Calculated properties

transition-state theory on r2SCAN+rVV10 run on bare Ru(0001), reaction Ru(EtCp)2 → C14H17Ru* + H* (by C-H scission; Ru(EtCp)2 = bis(ethylcyclopentadienyl)ruthenium) at a full inhibitor layer of CF3COOH (bound by CF3COOH → C2O2F3* + ½ H2; 6.3 per nm²), 1.57 nm² cell, gas at 10 Pa (remark: not checked against measurements; from a constrained structure, not a true saddle; the inhibitors move aside, over an unknown barrier; with estimated vibrations) finished: Arrhenius E_a of the reaction from the adsorbed state at 250 °C = 3.93 eV, log10 of the attempt frequency for reaction from the adsorbed state in s⁻¹ at 250 °C = 12.8, log10(k/s⁻¹) from the adsorbed state at 250 °C = -25.0, log10 of the reaction probability at 250 °C = -36.2
HSE06-D3(BJ)//r2SCAN+rVV10 with a CCSD(T) cluster correction run on hydroxylated (101) surface of α-cristobalite SiO2, 4.9 OH nm⁻², all single silanols, reaction O-MoCl4* + MeOH → O-MoCl3(OMe)* + HCl (co-reactant's ligand exchange; following O-H* + MoCl5 → O-MoCl4* + HCl; the grafted Mo is bonded to one O of the surface), periodic surface cell, 1.63 nm² (remark: r2SCAN+rVV10 missed its lab check on barriers; the saddle may be that of another motion) finished: energy barrier measured from the adsorbed state = 0.86 eV, TS energy vs. separated reactants = -0.27 eV, reverse activation barrier measured from the adsorbed final state = 0.09 eV, effective energy barrier including the desorption step (largest climb from any state to any later state) = 1.20 eV
PBE0-D3(BJ)//ωB97X-D3(BJ) run on vapor-phase elimination of atomic F from InFCl to give InCl (remark: not checked against measurements) finished: bond dissociation energy (BDE) at 0 K = 2.66 eV
DFT (r2SCAN) run on Ru1 Sc1 Si1 [Pnma] (remark: not checked against measurements) finished: a-axis ρ₀λ figure of merit in the constant-mean-free-path approximation = 24.1 ×10⁻¹⁶ Ω m², ρ₀λ product along b (constant mean free path approximation) = 9.76 ×10⁻¹⁶ Ω m², ρλ along the c axis at constant λ = 13.0 ×10⁻¹⁶ Ω m², (ρ₀λ)_avg, average over transport directions, constant mean free path = 13.6 ×10⁻¹⁶ Ω m²